Computed values

- ScInTe3 (Cmc21), temperature: 300, doping: 20: scattering in proportion to the density of states in r2SCAN with spin-orbit coupling Seebeck coefficient with 10²⁰ electrons per cm³ at 300 K, with scattering in proportion to the density of states -141 μV/K, Seebeck coefficient with 10²⁰ holes per cm³ at 300 K, with scattering in proportion to the density of states 23 μV/K
- cubic Er3Cu3Sb4 (erbium copper antimonide) (I-43d), temperature: 300, doping: 20: scattering in proportion to the density of states in r2SCAN with spin-orbit coupling Seebeck coefficient with 10²⁰ electrons per cm³ at 300 K, with scattering in proportion to the density of states -23 μV/K, Seebeck coefficient with 10²⁰ holes per cm³ at 300 K, with scattering in proportion to the density of states 128 μV/K
- tetragonal CaSn4Te5 (calcium tin telluride) (I4/mmm), temperature: 300, doping: 20: scattering in proportion to the density of states in r2SCAN with spin-orbit coupling Seebeck coefficient with 10²⁰ electrons per cm³ at 300 K, with scattering in proportion to the density of states -1 μV/K, Seebeck coefficient with 10²⁰ holes per cm³ at 300 K, with scattering in proportion to the density of states 0.0 μV/K
- tetragonal Tl2CdSiTe4 (I-42m), temperature: 300, doping: 20: scattering in proportion to the density of states in r2SCAN with spin-orbit coupling Seebeck coefficient with 10²⁰ electrons per cm³ at 300 K, with scattering in proportion to the density of states -82 μV/K, Seebeck coefficient with 10²⁰ holes per cm³ at 300 K, with scattering in proportion to the density of states 59 μV/K
- orthorhombic KAlSb4 (potassium aluminum antimonide) (Pnma), temperature: 300, doping: 20: scattering in proportion to the density of states in r2SCAN with spin-orbit coupling Seebeck coefficient with 10²⁰ electrons per cm³ at 300 K, with scattering in proportion to the density of states 25 μV/K, Seebeck coefficient with 10²⁰ holes per cm³ at 300 K, with scattering in proportion to the density of states 14 μV/K